Calculated properties

| formula | symmetry | system | theory | remark | result |
|---|---|---|---|---|---|
| ThRh₂Si₂ | I4/mmm | -1.2% biaxial strain in the (100) plane | DFT-PBEsol | without LO-TO splitting | top optical phonon 436 cm-1 |
| Y₂Ti₂O₃S₃ | P4̄m2 | - | DFT (LDA) | - | density of states within about 0.2 eV of the Fermi level 0.641 states/eV per atom; largest spin moment on one atom 0.002 μB |
| HfMoN | Pmn2₁ | on the lattice of HfTiN | DFT-PBEsol | - | mean distance to the nearest neighbour 2.124 Å; mean distance from the Mo site to its 3 nearest neighbours 2.129 Å |
| KCaZrTaO₆ | F4̄3m | - | WC | doubtful | hole mass (harmonic mean over directions) 1.396 m_e |
| In₂AlAs₂Sb | Imm2 | - | optB88-vdW | - | volume 29.5 Å³/atom |
| CdHg4S5 | I-4m2 | - | PET-OMat-S (machine-learned potential) | - | lowest optical phonon at the zone centre (negative if imaginary) 26.85 cm⁻¹ |
| CuSnO₂ | P4/nmm | - | DFT (LDA) | - | density of states within about 0.2 eV of the Fermi level 0.366 states/eV per atom |
| ordered Sn₀.₂₅Si₀.₇₅O₂ | Pmm2 | - | DFT-PBEsol | - | hole mass (harmonic mean over directions) 1.386 m_e |